Relaxed structures from a DFT study of Bi on Ga's site in GaAs (F-43m)

They can include metastable forms, forms that only their symmetry keeps from distorting, and reference structures, such as a clean host or a free molecule. Many lattices were held, and may come from another functional. Learned potentials proposed many of the starting structures, and made any amorphous part.

A supercell with the defect (108 As, 1 Bi and 107 Ga atoms, charge +2), relaxed in r2SCAN:
216
Lattice="0 0 -17.0037 17.0042 0 0 0 -17.0043 0" pbc="T T T"
Ga 5.673 -11.341 -17.002
As 1.419 -15.59 -15.589
As 7.085 -15.588 -15.587
As 12.751 -15.588 -15.588
As 4.254 -12.756 -15.588
As 9.918 -12.755 -15.588
As 15.587 -12.756 -15.59
As 1.419 -9.921 -15.591
As 7.088 -9.921 -15.589
As 12.75 -9.92 -15.59
As 4.254 -7.085 -15.59
As 9.915 -7.082 -15.591
As 15.585 -7.083 -15.592
As 1.418 -4.248 -15.59
As 7.085 -4.249 -15.588
As 12.749 -4.247 -15.59
As 4.252 -1.416 -15.588
As 9.918 -1.416 -15.588
As 15.584 -1.413 -15.591
Ga 5.671 -14.173 -14.171
Ga 11.332 -14.175 -14.174
Ga 16.999 -14.183 -14.183
Ga 14.157 -11.35 -14.185
Ga 2.836 -11.338 -14.182
Ga 8.502 -11.34 -14.173
Ga 0 -8.502 -14.192
Ga 5.681 -8.497 -14.183
Ga 11.321 -8.509 -14.184
Ga 2.848 -5.655 -14.185
Ga 8.502 -5.665 -14.174
Ga 14.168 -5.665 -14.186
Ga 0.007 -2.819 -14.185
Ga 5.673 -2.83 -14.174
Ga 11.333 -2.831 -14.173
Ga 2.838 0 -14.173
Ga 8.502 0 -14.172
Ga 14.167 0.001 -14.174
As 4.253 -15.589 -12.755
As 9.918 -15.588 -12.755
As 15.587 -15.59 -12.756
As 1.427 -12.771 -12.77
As 7.087 -12.756 -12.755
As 12.75 -12.756 -12.756
As 4.268 -9.929 -12.769
As 9.916 -9.92 -12.756
As 15.585 -9.921 -12.772
As 1.419 -7.083 -12.772
As 7.088 -7.085 -12.756
As 12.731 -7.071 -12.775
As 4.254 -4.248 -12.756
As 9.916 -4.247 -12.757
As 15.573 -4.229 -12.775
As 1.418 -1.413 -12.756
As 7.085 -1.416 -12.755
As 12.749 -1.414 -12.757
Ga 16.957 -11.398 -11.396
Ga 2.895 -8.455 -11.396
Ga 14.105 -8.55 -11.401
Ga 0.048 -5.603 -11.401
Ga 2.836 -14.185 -11.337
Ga 8.502 -14.174 -11.339
Ga 14.157 -14.186 -11.349
Ga 11.321 -11.35 -11.349
Ga 5.682 -11.338 -11.337
Ga 8.502 -8.502 -11.341
Ga 5.684 -5.655 -11.349
Ga 11.32 -5.665 -11.339
Ga 2.848 -2.819 -11.349
Ga 8.502 -2.83 -11.339
Ga 14.167 -2.818 -11.339
Ga 0 0 -11.341
Ga 5.672 0 -11.339
Ga 11.332 0.001 -11.339
As 15.44 -6.938 -10.066
As 1.557 -10.059 -10.05
As 1.419 -15.592 -9.92
As 7.088 -15.59 -9.922
As 12.75 -15.59 -9.92
As 4.268 -12.77 -9.928
As 9.916 -12.756 -9.919
As 15.585 -12.773 -9.921
As 7.09 -9.921 -9.92
As 12.734 -9.921 -9.921
As 4.27 -7.083 -9.921
As 9.914 -7.083 -9.921
As 1.419 -4.232 -9.921
As 7.088 -4.248 -9.92
As 12.731 -4.229 -9.933
As 4.254 -1.414 -9.919
As 9.915 -1.413 -9.922
As 15.585 -1.412 -9.921
Ga 0 -14.193 -8.502
Ga 5.682 -14.184 -8.494
Ga 11.323 -14.183 -8.507
Ga 14.11 -11.398 -8.549
Ga 8.503 -11.342 -8.501
Ga 5.691 -8.502 -8.502
Ga 11.314 -8.502 -8.502
Bi 16.998 -8.496 -8.508
Ga 8.502 -5.663 -8.502
Ga 2.895 -5.608 -8.549
Ga 14.105 -5.603 -8.454
Ga 0 -2.812 -8.502
Ga 5.681 -2.821 -8.507
Ga 11.321 -2.819 -8.495
Ga 2.84 -0.001 -8.501
Ga 8.502 0 -8.5
Ga 14.165 0 -8.502
Ga 2.898 -11.4 -8.447
As 4.255 -15.592 -7.084
As 9.917 -15.59 -7.083
As 15.586 -15.592 -7.083
As 1.422 -12.779 -7.08
As 7.09 -12.757 -7.084
As 12.737 -12.771 -7.075
As 4.276 -9.924 -7.08
As 9.915 -9.921 -7.083
As 7.09 -7.084 -7.083
As 12.734 -7.083 -7.083
As 4.268 -4.235 -7.075
As 9.916 -4.248 -7.084
As 15.585 -4.232 -7.083
As 1.418 -1.413 -7.083
As 7.088 -1.415 -7.083
As 12.75 -1.414 -7.084
As 15.456 -10.059 -6.945
As 1.556 -6.954 -6.945
Ga 2.851 -14.19 -5.651
Ga 8.504 -14.176 -5.664
Ga 14.169 -14.184 -5.666
Ga 5.688 -11.353 -5.651
Ga 11.324 -11.338 -5.666
Ga 8.503 -8.503 -5.662
Ga 5.682 -5.667 -5.666
Ga 11.321 -5.655 -5.654
Ga 2.836 -2.822 -5.666
Ga 8.502 -2.831 -5.664
Ga 14.157 -2.819 -5.654
Ga 0.001 -0.001 -5.662
Ga 5.673 -0.002 -5.664
Ga 11.333 0 -5.664
Ga 0.055 -11.4 -5.604
Ga 2.898 -8.557 -5.604
Ga 14.11 -8.455 -5.607
Ga 16.957 -5.608 -5.606
As 1.418 -15.592 -4.247
As 7.087 -15.589 -4.249
As 12.751 -15.589 -4.249
As 4.256 -12.758 -4.246
As 9.918 -12.756 -4.248
As 15.578 -12.77 -4.234
As 1.422 -9.924 -4.226
As 7.09 -9.92 -4.247
As 12.737 -9.929 -4.234
As 4.268 -7.076 -4.234
As 9.916 -7.085 -4.248
As 15.585 -7.083 -4.231
As 1.427 -4.235 -4.234
As 7.087 -4.249 -4.249
As 12.75 -4.248 -4.248
As 4.254 -1.416 -4.248
As 9.918 -1.416 -4.25
As 15.587 -1.414 -4.248
Ga 0.008 -14.184 -2.82
Ga 5.675 -14.177 -2.827
Ga 11.335 -14.173 -2.831
Ga 2.851 -11.353 -2.815
Ga 8.504 -11.341 -2.829
Ga 14.169 -11.338 -2.82
Ga 0 -8.502 -2.811
Ga 5.682 -8.51 -2.82
Ga 11.323 -8.497 -2.821
Ga 2.836 -5.667 -2.82
Ga 8.502 -5.665 -2.83
Ga 14.157 -5.655 -2.818
Ga 5.671 -2.833 -2.831
Ga 11.332 -2.83 -2.829
Ga 16.999 -2.821 -2.821
Ga 2.838 -0.002 -2.829
Ga 8.503 -0.001 -2.831
Ga 14.167 0 -2.83
As 4.253 -15.589 -1.415
As 9.919 -15.588 -1.417
As 15.585 -15.59 -1.414
As 1.418 -12.757 -1.412
As 7.087 -12.755 -1.415
As 12.751 -12.756 -1.415
As 4.255 -9.92 -1.412
As 9.917 -9.921 -1.414
As 15.586 -9.921 -1.412
As 1.419 -7.084 -1.412
As 7.088 -7.083 -1.414
As 12.75 -7.085 -1.414
As 4.253 -4.249 -1.415
As 9.918 -4.249 -1.417
As 15.587 -4.248 -1.414
As 1.419 -1.414 -1.414
As 7.085 -1.417 -1.417
As 12.751 -1.416 -1.417
Ga 2.838 -14.176 0.002
Ga 8.503 -14.173 0.001
Ga 14.167 -14.174 0
Ga 0.001 -11.342 0.001
Ga 11.333 -11.34 0
Ga 2.84 -8.503 0.001
Ga 8.502 -8.504 0
Ga 14.165 -8.502 0
Ga 0 -5.663 0
Ga 5.672 -5.665 0
Ga 11.332 -5.665 -0.001
Ga 2.838 -2.83 0
Ga 8.502 -2.832 0
Ga 14.167 -2.83 -0.001
Ga 0.002 0 0
Ga 5.671 -0.001 0.001
Ga 11.334 0 0
